First-principles data

Calculations on substitutional B on the Al site at the Al core of the undissociated 60° dislocation in AlAs [F-43m, #216] (Burgers vector 1/2⟨110⟩, line along ⟨110⟩, glide plane (111), core structure: glide set, with a 5/7 ring and a single period, one defect per 16.1 Å of line) with r2SCAN yield a d_min(B–X) in bulk, X = any neighboring atom, charge state 0 of 2.17 Å, a net charge on the boron atom from Löwdin population analysis, for the bulk defect with total charge 0 of -0.33 e and a bulk defect relaxation volume (q = 0) of -20.9 Å³.